wurtzite gallium(III) nitride (P6_3mc, No. 186), H_i-V_Ga associate, charge -1, C1 but nearly Cs symmetry, local vibrational mode: the 3rd highest of 4, a bend or wag of H across its bond to N by r²SCAN → share of the mode's kinetic energy (on the defect's H) 0.88, share of the mode's kinetic energy (on an N 1.03 Å from the defect's H) 0.10, angle of the motion from the c axis (for the defect's H) 38 degrees
4H-silicon carbide (P6_3mc, No. 186), N_i-P_C associate, 4H polytype, charge 0, C1 symmetry, local vibrational mode: the 2nd highest of 2 found about its light atoms by r²SCAN (remark: may lie within the host's longitudinal optical band) → share of the mode's kinetic energy (on a C 1.43 Å from the defect's N) 0.32, share of the mode's kinetic energy (on the defect's N) 0.19, share of the mode's kinetic energy (on a nearby C) 0.12, share of the mode's kinetic energy (on a Si 1.64 Å from the defect's N) 0.10, share of the mode's kinetic energy (on a Si 2.06 Å from the defect's N) 0.03
monoclinic hafnia (P2_1/c, No. 14), O_i-Ti_Hf associate, charge 0, at a 3-fold site of O, C1 symmetry, local vibrational mode: the only one, mainly a stretch of O-O by r²SCAN → share of the mode's kinetic energy (on an O 1.48 Å from the defect's O) 0.49, share of the mode's kinetic energy (on the defect's O) 0.49
diamond cubic silicon (Fd-3m, No. 227), C_i-C_Si associate, charge 0, D2d symmetry, local vibrational mode: the highest of 3, mainly a stretch of C-C by r²SCAN (remark: the ground state's spin is unsure) → share of the mode's kinetic energy (on the other of the defect's two C) 0.50, share of the mode's kinetic energy (on one of the defect's two C) 0.50, angle of the motion from a ⟨100⟩ direction (for the other of the defect's two C) 0 degrees
beta-silicon nitride (P6_3/m, No. 176), H_i-P_Si associate, charge 0, Cs symmetry, local vibrational mode: the highest of 3, mainly a stretch of N-H by r²SCAN → share of the mode's kinetic energy (on the defect's H) 0.94, share of the mode's kinetic energy (on an N 1.00 Å from the defect's H) 0.06, angle of the motion from the c axis (for the defect's H) 90 degrees